First-principles data

Crystal & Case & Theory & Remark & Initial-state Zn 1s binding-energy shift (relative to its element's mean in the defect-free film) [eV] & Initial-state Zn 1s binding-energy shift (relative to the same atom without the defect) [eV] \\
\hline
amorphous InGaZnO4 & Zn atom (bonded to 4 O; 2.65 Å from the defect) at an O vacancy holding two H (charge +2; as one H on metal and a hydroxyl; the missing O was bonded to 1 Ga and 3 Zn; nearest metals Zn at 1.8 Å, Zn at 1.9 Å, Zn at 2.7 Å, Ga at 3.1 Å and In at 3.4 Å) & r2SCAN & not checked against measurements; a learned potential made the glass; without the cell's charged background, about 0.2 eV higher per unit of positive charge; with the core hole its sign may differ & 0.52 & 0.32 \\